DFT results

0°-aligned HfS2-on-ZrS2 heterobilayer shifting laterally from AbC AbC to AbC BcA registry, atomic planes listed from the bottom, A/B/C for anions, layers strained to share one in-plane unit cell | optB86b-vdW (remark: not checked against measurements) | peak interlayer shear stress (AbC AbC start): 479 MPa
a parallel bilayer of CdCl2 on SnSe2 sliding from AbC AbC to AbC BcA stacking, sites lettered from the bottom, anions in capitals, strained to a common lattice | LDA (remark: not checked against measurements) | peak interlayer shear stress (AbC AbC start): 265 MPa
an antiparallel bilayer of HfS2 sliding from AbC AcB to AbC BaC stacking, sites lettered from the bottom, anions in capitals | optB86b-vdW (remark: not checked against measurements) | max. interlayer shear stress: 249 MPa
bilayer of WSiGeN4 (N-Si-N-W-N-Ge-N from the bottom) on WSi2N4 sliding from AbBcBbA BcCaCcB to AbBcBbA CaAbAaC stacking, atomic planes listed from the bottom, A/B/C for anions, layers strained to share one in-plane unit cell | LDA (remark: not checked against measurements) | peak interlayer shear stress (out of AbBcBbA BcCaCcB stacking): 446 MPa